First-principles data

## wurtzite ZnO with germanium substituted on 2.08% of cation sites and a compensating cation-vacancy concentration of 2.08% of cation sites, fully relaxed, single Zn46GeO48 SQS
r²SCAN results
remark: not checked against measurements
squared thickness-mode coupling factor k_t²: 7.8 %